{"compound": "F occupying the oxygen site in a-InGaZnO4 cooled from the melt at 3 K/ps", "system": "host O site with Zn/In/Zn/In neighbours originally at 2.02/2.07/2.10/2.12 Å", "method": "HSE06", "remark": "a learned potential made the glass; not checked against measurements; one site in one model; includes a lasting rearrangement of the glass", "Fermi level, counted upwards from the conduction band minimum, at which the ion takes two electrons and parts into a neutral O vacancy and a distant ion (charge +1) [eV]": 0.67}
{"compound": "a-InGaZnO (In:Ga:Zn = 1:4:1) with one O atom replaced by F", "system": "O site with Ga–O = 1.82 Å, Zn–O = 1.96 Å and In–O = 2.08 Å before defect formation", "method": "r²SCAN", "remark": "a learned potential made the glass; not checked against measurements; one site in one model", "Fermi level, counted upwards from the conduction band minimum, at which the ion takes two electrons and parts into a neutral O vacancy and a distant ion (charge +1) [eV]": 0.23}
{"compound": "chlorine incorporated in place of oxygen in the amorphous In2O3 network", "system": "avg. over sites", "method": "HSE06", "remark": "a learned potential made the glass; not checked against measurements; the sites that gave a value needn't be typical; some of the neutral vacancies are shallow in r2SCAN, and may ionise in a larger cell", "Fermi level, counted upwards from the conduction band minimum, at which the ion takes two electrons and parts into a neutral O vacancy and a distant ion (charge +1) [eV]": 0.64}